First-principles data

GGA-PBEsol gives Al-site Au in 413 MAX phase Ti4AlN3 (x_Au = 16.7%) a calculated gap between the highest occupied and lowest unoccupied levels of 0.000 eV. MEAM (force field) gives Co3Ni in No. 59 (remark: without LO-TO splitting) a highest Γ-point phonon frequency of 301 cm-1. HSE06 hybrid DFT gives the (010) surface plane of SrGaSb in No. 62 (9.7 Å thick film) an electron affinity χ of 3.47 eV. r2SCAN meta-GGA gives In substituting for Zn in Zn2Sn2PSb3 in C2 (1 in 8) (remark: doubtful) a substitution energy E_sub of 0.46 eV. r2SCAN meta-GGA predicts that the (001) surface plane of Ru3Rh2CoAl6 in No. 71 (12.5 Å thick film) has an electron work function of 4.77 eV. r2SCAN+D3(BJ)-ATM gives the (100) surface plane of Nb2O3 in No. 15 (8.2 Å thick film) a near-Fermi-level density of states (DOS, window half-width ≈ 0.2 eV) of 0.247 states/eV per atom. BEEF-vdW predicts that the (11-20) surface plane of MgPt2Zn2Ga2 in No. 166 (6.5 Å thick film) has a calculated band gap of 0.00 eV. DFT-LDA predicts that the (010) surface plane of SrAgBiSe3 in No. 11 (10.4 Å thick film) (remark: doubtful: it includes the strain energy of another functional's geometry) has a surface energy γ of 0.61 J/m². HSE06 hybrid DFT gives Mg4Rh2PtAu in R-3m a calculated band gap of 0.00 eV. DFT-LDA predicts that Sr2AlNbO6 in No. 225 has a calculated widest gap in the density of states around EF of 2.913 eV and a calculated gap between the highest occupied and lowest unoccupied levels of 2.913 eV. B3LYP gives ordered GeMgSe1.5Te0.5 in No. 8 a calculated band gap of 1.46 eV. DD-RSH-CAM predicts that MgZnTe2 in Pmn21 has a calculated band gap of 2.98 eV. HSE06 hybrid DFT predicts that the (010) surface plane of ordered In1.5Ga0.5NAs in No. 8 (5.7 Å thick film) has an electron affinity χ of 4.20 eV. r2SCAN+D4 predicts that the (010) surface plane of Sr2CdTeO6 in No. 12 (5.7 Å thick film) has an E_vac − E_VBM of 5.99 eV. GGA-PBEsol gives the (100) surface plane of RbCaCl3 in No. 127 (11.1 Å thick film) an E_vac − E_VBM of 7.08 eV. DFT-LDA predicts that Ti5CN4 in No. 139 has a near-Fermi-level density of states (DOS, window half-width ≈ 0.2 eV) of 0.383 states/eV per atom. PET-MAD-S 1.6 (machine-learned potential) gives As-site Ge in AlAs in No. 136 (1/16 substitution) a substitution energy E_sub of 1.95 eV. PET-MAD-S 1.6 (machine-learned potential) gives Nb4AgSnC2 in No. 187 a formation energy of -0.39 eV atom⁻¹. r2SCAN meta-GGA predicts that B-site Zn in Ba2SrB2O6 in No. 166 (1/8 substitution) has a net spin magnetization integrated over the cell of 1 Bohr magnetons and a largest single-site spin moment (m_max) of 0.195 Bohr magnetons. vdW-DF-cx predicts that Bi-site Pb in Mg4Ag5Bi in No. 123 (1/4 substitution) (remark: doubtful) has a near-Fermi-level density of states (DOS, window half-width ≈ 0.4 eV) of 0.276 states/eV per atom. DFT-LDA gives Ge substituting for Al (site 3 of 4) in ScAlN2 in Pm (1 in 8) a calculated widest gap in the density of states around EF of 2.457 eV and a calculated gap between the highest occupied and lowest unoccupied levels of 0.000 eV. GGA-PBEsol gives Zr3AlO in No. 63 a bulk modulus of 147 GPa. r2SCAN meta-GGA gives the (100) surface plane of YB2C in No. 55 (13.4 Å thick film) an electron work function of 2.97 eV. GGA-PBEsol predicts that a neutral Co-on-W antisite in WRh2Co in No. 40 (32-site supercell) (remark: doubtful) has a net spin magnetization integrated over the cell of 9.322 Bohr magnetons.